Simulation summary

At the optB88-vdW//r²SCAN+rVV10 level, the reaction O-H* + Ru(dmbd)(CO)3 → O-Ru(CO)3(dmbd·H)* (Ru(dmbd)(CO)3 = tricarbonyl(2,3-dimethylbutadiene)ruthenium) on amorphous Al2O3 with 7.2 OH per nm² (1.11 nm² cell) (remark: not checked against measurements; one patch of a glass that a learned potential made; the slab has a lower form) shows a reaction energy with the products still adsorbed, referenced to the separated reactants of -0.50 eV.
According to rev-vdW-DF2, transfer of OH from adsorbed Mo(OH) to the Mo(110) surface, leaving a Mo adatom (remark: this method puts whole depositions too far uphill) has a reaction energy E_rxn, non-interacting separate adsorbates of -0.37 eV.
At the RPBE//rev-vdW-DF2 level, *CO2 → *CO + *O over Ru(0001) (remark: not checked against measurements) shows a reaction energy E_rxn, non-interacting separate adsorbates of -1.50 eV.
According to ωB97M-V//r²SCAN+rVV10, the reaction [CHO2]* + HfCl4 → Cl* + [CHO2]HfCl3 at a full inhibitor layer of HCOOH (bound by HCOOH + OH* → CHO2* + H2O; 4.1 per nm²) on OH-terminated amorphous SiO2 (4.1 OH nm⁻²) (1.45 nm² cell) (remark: not checked against measurements; one patch of a glass that a learned potential made; the slab has a lower form) has a reaction energy with the products still adsorbed, referenced to the separated reactants of -0.88 eV and a ΔE, separated reactants → separated products of 0.14 eV.
According to rev-vdW-DF2, the reaction CH2NH2* → CH2NH* + H* on N/Ti-terminated TiN(100) (remark: not checked against measurements) has a reaction energy E_rxn, non-interacting separate adsorbates of 0.75 eV.
At the optB88-vdW//rev-vdW-DF2 level, the reaction Rh(C2H4)2(Cp)* → Rh(cyclo[CCHCHCHCH])(C2H4)2* + H* on Rh(211) (remark: this method puts whole depositions too far uphill) shows a reaction energy E_rxn, non-interacting separate adsorbates of -1.27 eV.
According to r²SCAN+rVV10, the reaction Hf(NMe2)4 → C8H23HfN4* + H* (by C-H scission; Hf(NMe2)4 = tetrakis(dimethylamido)hafnium) on bare (110) face of tungsten (1.13 nm² cell) (remark: not checked against measurements) has a reaction energy with the products still adsorbed, referenced to the separated reactants of -4.89 eV.
At the r²SCAN+rVV10 level, the reaction Ru(tmm)(CO)3 → C7H5O3Ru* + H* (by C-H scission; Ru(tmm)(CO)3 = tricarbonyl(trimethylenemethane)ruthenium) at a full inhibitor layer of aniline (bound by aniline → C6H6N* + ½ H2; 2.0 per nm²) on bare (0001) face of cobalt (1.47 nm² cell) (remark: not checked against measurements; the inhibitors move aside, over an unknown barrier) shows a reaction energy with the products still adsorbed, referenced to the separated reactants of -1.93 eV.
According to optB88-vdW//rev-vdW-DF2, the elementary step hfac* + CH3CH2OH* → H(hfac)* + CH3CH2O* over Cu(111) (Hhfac: hexafluoroacetylacetone (enol), hfac: hexafluoroacetylacetonate) (remark: not checked against measurements) has a reaction energy E_rxn, non-interacting separate adsorbates of 0.02 eV.
According to r²SCAN+rVV10, the reaction HfCp2Me2 → Hf(C5H5)2Me* + Me* (opening one of the surface's Si-Si bonds; HfCp2Me2 = bis(cyclopentadienyl)dimethylhafnium) on silicon (100) surface, 2×1 dimer reconstruction, with one hydrogen atom on each dimer atom (1.18 nm² cell) (remark: not checked against measurements) has a reaction energy with the products still adsorbed, referenced to the separated reactants of -0.44 eV.
At the r²SCAN+rVV10//rev-vdW-DF2 level, HN(CH3)2(ads) → N(CH3)2(ads) + H(ads) on Si-terminated tetragonal MoSi2(112) (remark: not checked against measurements) shows a reaction energy E_rxn, non-interacting separate adsorbates of -0.38 eV.
According to r²SCAN+rVV10, the reaction N-H* + butanal → N-(butanal·H)* on β-Si3N4(0001) surface with OH and NH densities of 6.0 and 6.0 nm⁻², respectively (1.50 nm² cell) (remark: not checked against measurements; the slab has a lower form) has a reaction energy before product desorption, relative to the separated reactants, with the surface annealed of 0.79 eV.